V2PdAu [P4/mmm] by HSE → elastic constant C13 138.2 GPa, elastic constant C33 339.9 GPa, elastic constant C44 121.3 GPa, Poisson's ratio (Voigt–Reuss–Hill average) 0.297, longitudinal sound velocity vl (polycrystalline) 5.402 km s⁻¹, polycrystalline transverse sound velocity 2.903 km s⁻¹
barium cobalt nickel oxide BaCoNi3O8 [R-3m] by GGA-PBEsol → elastic constant C13 41.52 GPa, elastic constant C33 125.9 GPa, elastic constant C44 17.14 GPa, largest single-site spin moment (m_max) 0.233 μ_B, Poisson's ratio (Voigt–Reuss–Hill average) 0.334, longitudinal sound velocity vl (polycrystalline) 5.420 km s⁻¹
Li2HgSiSe4 [I-42m] by r²SCAN → elastic constant C13 28.37 GPa, elastic constant C33 45.72 GPa, elastic constant C44 18.02 GPa, Poisson's ratio (Voigt–Reuss–Hill average) 0.311, longitudinal sound velocity vl (polycrystalline) 3.519 km s⁻¹, polycrystalline transverse sound velocity 1.842 km s⁻¹
platinum monosilicide [P63/mmc], in the unit cell of PtGe by r²SCAN → elastic constant C13 65.16 GPa, elastic constant C33 347.3 GPa, elastic constant C44 44.33 GPa, Poisson's ratio (Voigt–Reuss–Hill average) 0.321, longitudinal sound velocity vl (polycrystalline) 4.325 km s⁻¹, polycrystalline transverse sound velocity 2.218 km s⁻¹
BiCsSSe [R3m] by GGA-PBEsol → elastic constant C13 26.22 GPa, elastic constant C33 68.63 GPa, elastic constant C44 24.31 GPa, Poisson's ratio (Voigt–Reuss–Hill average) 0.269, longitudinal sound velocity vl (polycrystalline) 3.297 km s⁻¹, polycrystalline transverse sound velocity 1.855 km s⁻¹
BaPdAuGa [R3m], on the lattice of BaPdCuGa by GGA-PBEsol → elastic constant C13 52.34 GPa, elastic constant C33 94.01 GPa, elastic constant C44 18.91 GPa, Poisson's ratio (Voigt–Reuss–Hill average) 0.349, longitudinal sound velocity vl (polycrystalline) 3.414 km s⁻¹, polycrystalline transverse sound velocity 1.643 km s⁻¹
Nb2Ga [I4/mmm] by r²SCAN → elastic constant C13 113.4 GPa, elastic constant C33 275.5 GPa, elastic constant C44 57.91 GPa, Poisson's ratio (Voigt–Reuss–Hill average) 0.325, longitudinal sound velocity vl (polycrystalline) 5.575 km s⁻¹, polycrystalline transverse sound velocity 2.842 km s⁻¹
MgLi2SiS4 [I-42m] by r²SCAN → elastic constant C13 34.36 GPa, elastic constant C33 56.32 GPa, elastic constant C44 25.69 GPa, Poisson's ratio (Voigt–Reuss–Hill average) 0.302, longitudinal sound velocity vl (polycrystalline) 6.105 km s⁻¹, polycrystalline transverse sound velocity 3.253 km s⁻¹
Ca4P2BrI [R-3m] by GGA-PBEsol → elastic constant C13 20.92 GPa, elastic constant C33 56.92 GPa, elastic constant C44 20.89 GPa, Poisson's ratio (Voigt–Reuss–Hill average) 0.242, longitudinal sound velocity vl (polycrystalline) 4.593 km s⁻¹, polycrystalline transverse sound velocity 2.680 km s⁻¹
iron tin telluride Fe3SnTe2 [P63/mmc] by r2SCAN+rVV10 → elastic constant C13 8.09 GPa, elastic constant C33 45.89 GPa, elastic constant C44 11.61 GPa, largest single-site spin moment (m_max) 2.934 μ_B, Poisson's ratio (Voigt–Reuss–Hill average) 0.319
Li-Nb-Pt compound LiNbPt2 [P4/mmm] by r²SCAN → elastic constant C13 105.8 GPa, elastic constant C33 167.6 GPa, elastic constant C44 101.5 GPa, Poisson's ratio (Voigt–Reuss–Hill average) 0.273, longitudinal sound velocity vl (polycrystalline) 4.225 km s⁻¹, polycrystalline transverse sound velocity 2.359 km s⁻¹
vanadium(II) sulfide [I41md] by GGA-PBEsol → elastic constant C13 110.9 GPa, elastic constant C33 295.7 GPa, elastic constant C44 112.4 GPa, Poisson's ratio (Voigt–Reuss–Hill average) 0.238, longitudinal sound velocity vl (polycrystalline) 8.032 km s⁻¹, polycrystalline transverse sound velocity 4.710 km s⁻¹
InAl3S4F4 [P3m1] by rVV10 → elastic constant C13 26.25 GPa, elastic constant C33 32.58 GPa, elastic constant C44 11.95 GPa, Poisson's ratio (Voigt–Reuss–Hill average) 0.309
ordered BaS0.25Se0.75 [R-3m] by GGA-PBEsol → elastic constant C13 31.10 GPa, elastic constant C33 63.07 GPa, elastic constant C44 32.47 GPa, Poisson's ratio (Voigt–Reuss–Hill average) 0.263, longitudinal sound velocity vl (polycrystalline) 3.837 km s⁻¹, polycrystalline transverse sound velocity 2.175 km s⁻¹
In-Mn-Pd compound In4MnPd5 [P4/mmm] by r²SCAN (remark: not the ground state) → elastic constant C13 125.2 GPa, elastic constant C33 151.4 GPa, elastic constant C44 59.01 GPa, largest single-site spin moment (m_max) 4.260 μ_B, Poisson's ratio (Voigt–Reuss–Hill average) 0.385, longitudinal sound velocity vl (polycrystalline) 4.172 km s⁻¹
Ta-Cr-Zn compound Ta2CrZn [P4/mmm] by HSE → elastic constant C13 142.7 GPa, elastic constant C33 260.1 GPa, elastic constant C44 87.80 GPa, Poisson's ratio (Voigt–Reuss–Hill average) 0.300, longitudinal sound velocity vl (polycrystalline) 4.942 km s⁻¹, polycrystalline transverse sound velocity 2.641 km s⁻¹